DFT results

According to HISS, the Sc3C(11-20) surface (R-3m, No. 166) (8.2 Å thick layer) has an electron work function of 3.06 eV.
According to DFT-r2SCAN, Sn4Si4CGe7 (Cm) has an a-axis lattice constant of 27.36 Å, a lattice constant b of 4.001 Å, a c of 6.970 Å and a lattice angle β of the conventional cell of 104.6 °.
At the DFT-PBEsol level, N substituting for O (4-fold site) in KVS2O8 (R-3) (1 in 32) (remark: doubtful) shows a calculated widest band gap in the vicinity of the Fermi level of 1.096 eV.
According to DFT-r2SCAN, Ba3Ag4Sn2 (C2/m, No. 12) has a θD^el of 146.8 K.
According to BEEF-vdW, neutral B at an interstitial site in BaAgZn2 (R-3m, No. 166) (supercell of 32 atoms) has an electronic density of states near the Fermi level (within about 0.4 eV) of 0.606 states/eV per atom.
According to DFT-r2SCAN, As on the Ge site (next to 2 Ge and 2 Sn) in ordered Sn0.5Ge0.5 (P-4m2, No. 115) (substitution level 1/16) has an a-axis lattice constant of 4.352 Å, a c of 12.28 Å, an average bond length at the dopant site (4 nearest neighbors) of 2.649 Å and a relative change in volume per atom of 0.698 %.
At the PBEsol+DMFT level, Ru substituting for Fe (13-fold site) in Fe5Al8 (I-43m) (1 in 10) shows a largest paramagnetic-state d-shell local moment at long times of 1.774 μB and a maximum short-time (τ = 0) d-shell moment of 2.256 μB.
At the DFT-HSE06 level, Ca3Cu7Zn2 (R-3m, No. 166) shows a V/N of 17.2 Å^3/atom.
At the DFT-HSE06 level, the Ba8Ca(100) surface (I4/mmm, No. 139) (6.4 Å thick layer) (remark: doubtful: it includes the strain energy of another functional's geometry) shows a surface energy γ of 0.36 J/m2.
According to DFT-HSE06, Ti2NbMo5 (I4/mmm, No. 139) has an electronic density of states near the Fermi level (within about 0.4 eV) of 0.853 states/eV per atom.
At the HSE06+D3(BJ) level, Ta on the W site (site 2 of 2) in W2TiMoSe8 (Cm, No. 8) (substitution level 1/4) shows an electronic density of states near the Fermi level (within about 0.4 eV) of 0.285 states/eV per atom.
According to HISS, Pd substituting for Nb in WC-type NbN (P-6m2) (1 in 18) has an electronic density of states near the Fermi level (within about 0.4 eV) of 0.083 states/eV per atom.